Simulation summary

* GeBi2Te4 (R-3m), P substituting for Bi, 1 in 8: optB88-vdW (remark: doubtful: it includes the strain energy of another functional's geometry) substitutional energy 1.14 eV
* CdZn4SSe4 (I-4m2), (100) surface, 6.0 Å film: r²SCAN CBM depth below vacuum 3.65 eV
* Ru2CoCu(11-20) (No. 187), film thickness 3.9 Å: DFT-LDA work function Φ 4.33 eV
* CrTiCN (P-1), neutral Cr vacancy (next to 4 C and 2 N), 32-atom cell: BLYP density of states within about 0.4 eV of the Fermi energy 0.380 states/eV per atom, spin polarization ratio near the Fermi energy 4.19 %, net spin magnetic moment per cell 1.52 μB, largest local magnetic moment (spin contribution) 2.093 μB